GGA-PBEsol gives scheelite-type YVO4 [I41/a, no. 88] ((100) biaxial strain, ε = -2%) an energy relative to the unstrained cell of 6.398 meV/atom and a mean in-plane stress, positive in tension of -4.414 GPa.